At the rev-vdW-DF2 level, solid Gd(C9H19N2)(C5Me5)2 (C9H19N2 has SMILES CCC(=NC(C)C)[N-]C(C)C) (molecular crystal, space group P21/c, 4 formula units per primitive cell, hypothetical packing copied from the Y analogue) shows an average gadolinium–nitrogen bond length of 2.383 Å, an average gadolinium–carbon bond length of 2.715 Å, a shortest intermolecular C···H distance of 2.43 Å, a shortest intermolecular d(H···H) of 2.25 Å and a shortest intermolecular d(C···C) of 3.40 Å.